DFT results

formula; space group; case; functional; remark; highest phonon wavenumber at q = 0 (without LO–TO splitting) [cm^-1]
TiC; P-6m2; -; HSE06; without LO-TO splitting; 413
Sc3CoIn2 intermetallic; P4/mmm; -; HISS; without LO-TO splitting; 267
Ba4RhAsBrCl; P2/m; [010] axis strained uniaxially by +1%; PBEsol; without LO-TO splitting; 151
cadmium mercury zinc telluride CdHg2ZnTe4; P-4m2; -; PBEsol+D3(BJ); without LO-TO splitting; 192